Calculated properties

r²SCAN predicts that a (001)-oriented monoclinic Sr2FeTaO6 surface (P21/c, No. 14) has an ionisation energy of 4.0 eV. r²SCAN predicts that a (111)-oriented orthorhombic CrUO4 surface (Pbcn, No. 60) has an ionisation energy of 4.5 eV. r²SCAN predicts that the (112) surface of Ac2Be2O5 (C2/c) has an ionisation energy of 5.2 eV. r²SCAN predicts that the (111) surface of Ba2Cu2O3 (C2/m) has an ionisation energy of 3.5 eV. r²SCAN predicts that a (001)-oriented tetragonal Ba3Mo2O7 surface (I4/mmm, No. 139) has an ionisation energy of 1.0 eV. r²SCAN gives a (110)-oriented cubic Tl3TaS4 surface (I-43m, No. 217) an ionisation energy of 5.7 eV. r²SCAN predicts that a (021)-oriented monoclinic Rb4HfO4 surface (P21/c, No. 14) has an ionisation energy of 2.9 eV. r²SCAN gives a (11-20)-oriented rhombohedral K3AuS2 surface (R-3c, No. 167) an ionisation energy of 3.0 eV. r²SCAN gives a (100)-oriented monoclinic Ca2GeO4 surface (P21/c, No. 14) an ionisation energy of 6.3 eV. r2SCAN+U predicts that the (010) surface of SrLaMnSbO6 (Pc) has an ionisation energy of 4.9 eV. r2SCAN+rVV10 gives a (10-14)-oriented rhombohedral NaInSe2 surface (R-3m, No. 166) an ionisation energy of 5.4 eV. r2SCAN+U predicts that the (1-10) surface of Cu11V6O26 (P-1) has an ionisation energy of 6.8 eV. r2SCAN+U predicts that the (110) surface of CrAsO4 (Pnma) has an ionisation energy of 7.3 eV. r²SCAN gives the (100) surface of Ag2CdSiSe2S2 (C2) an ionisation energy of 5.2 eV. r²SCAN predicts that a (2-11)-oriented triclinic Gd3CuO6 surface (P-1, No. 2) has an ionisation energy of 5.8 eV. r2SCAN+rVV10 predicts that a (011)-oriented monoclinic Pb2P2S6 surface (P21/c, No. 14) has an ionisation energy of 6.1 eV. r²SCAN predicts that a (100)-oriented β-VTeO4 surface has an ionisation energy of 6.0 eV. r²SCAN gives a (010)-oriented orthorhombic Cs2MgS2 surface (Ibam, No. 72) an ionisation energy of 3.3 eV. r²SCAN predicts that a (110)-oriented cubic Ag3AuTe2 surface (I4132, No. 214) has an ionisation energy of 4.8 eV. r²SCAN gives a (110)-oriented monoclinic Ca2Nb2O7 surface (C2/m, No. 12) an ionisation energy of 6.9 eV. r²SCAN predicts that a (110)-oriented orthorhombic Gd3GaO6 surface (Cmc21, No. 36) has an ionisation energy of 5.3 eV. r²SCAN gives a (111)-oriented orthorhombic Sr2CeO4 surface (Pbam, No. 55) an ionisation energy of 4.2 eV. r2SCAN+rVV10 predicts that a (310)-oriented cubic CuIn2Se4 surface (Fd-3m, No. 227) has an ionisation energy of 5.3 eV. r2SCAN+rVV10 predicts that the (102) surface of Mg2HgZnS4 (I-42m) has an ionisation energy of 6.5 eV.